1. α-cristobalite SiO2(101) with 4.9 single silanols per nm², reaction O-H* + ZrCp(NMe2)3 → O-Zr(C5H5)(NMe2)2* + HNMe2 (first ligand exchange), 1.63 nm² cell: r2SCAN+rVV10 ZPE correction to the adsorption energy of the unreacted adsorbed state 0.03 eV, zero-point energy correction to the reaction energy from the separated reactants to the separated products 0.03 eV